First-principles data

Ag6AlBi [Pmm2]; r2SCAN+rVV10 (remark: doubtful: it includes the strain energy of another functional's geometry); formation energy from the elements: 0.1 eV atom⁻¹
intermetallic TaW2Mo [#12], C2/m order with 67% unlike pairs; r2SCAN; formation energy from the elements: -0.1 eV atom⁻¹
intermetallic Co5Pt3Ni2 [#123]; PBE (remark: doubtful: it includes the strain energy of another functional's geometry); formation energy from the elements: 0.0 eV atom⁻¹
SnAlS2F [P4/mmm]; PBEsol; formation energy from the elements: -1.4 eV atom⁻¹
Cd3SSeTe [#8], Cm order with 57% unlike pairs; PET-OMat-S (machine-learned potential); formation energy from the elements: -0.6 eV atom⁻¹
CdHgSSe [#156]; WC (remark: doubtful: it includes the strain energy of another functional's geometry); formation energy from the elements: -0.4 eV atom⁻¹
ZrPdGe2Si2 [#5]; PBE (remark: doubtful: it includes the strain energy of another functional's geometry); formation energy from the elements: -0.2 eV atom⁻¹
gallium scandium oxide GaScO3 [#146]; MACE-MPA-0 (machine-learned potential); formation energy from the elements: -2.7 eV atom⁻¹
B3PAsSb [#156]; PBE (remark: doubtful: it includes the strain energy of another functional's geometry); formation energy from the elements: 0.1 eV atom⁻¹
iron niobium sulfide FeNbS4 [#10]; rev-vdW-DF2; formation energy from the elements: -0.8 eV atom⁻¹
intermetallic MgAl [#227]; PET-OMAD-S (machine-learned potential); formation energy from the elements: 0.0 eV atom⁻¹
WMoSe3Te [#156]; optB88-vdW; formation energy from the elements: -0.4 eV atom⁻¹
Cr2HfCN2 [#156]; PBE; formation energy from the elements: -0.6 eV atom⁻¹
intermetallic InGa [#221]; r2SCAN; formation energy from the elements: 0.1 eV atom⁻¹
VWCN [#25]; LDA (remark: doubtful: it includes the strain energy of another functional's geometry); formation energy from the elements: -0.8 eV atom⁻¹
InGa2PAs2 [#119]; MACE-MPA-0 (machine-learned potential); formation energy from the elements: -0.3 eV atom⁻¹